First-principles data

rhombohedral BFO (space group R3c) by GGA-PBE → lattice parameter along the a axis 5.619 angstrom, lattice constant c 14.01 angstrom, density ρ 8.134 g cm⁻³, mean nearest-neighbor separation 2.026 angstrom, minimum distance from Fe to its nearest neighbors 1.955 angstrom, longest Fe bond length in the first coordination shell 2.167 angstrom [expt.: a = 5.58, c = 13.874 Å (rhombohedral R3c, powder, XRD Rietveld), density 8.33 g/cm³ (rhombohedral R3c, powder, X-ray density, XRD Rietveld)]
InGaSeTe (space group P-6m2) by r2SCAN+D3(BJ) (remark: doubtful: it includes the strain energy of another functional's geometry) → formation energy -0.5 eV/atom
Ir2PtPdSi4 (space group Pm) by r²SCAN → average volume per atom 15 Å3/atom
Zn2HgSeTe2 (space group I-4m2) by MACE-MPA-0 (machine-learned potential) (remark: without LO-TO splitting) → highest Γ-point phonon frequency 180 cm⁻¹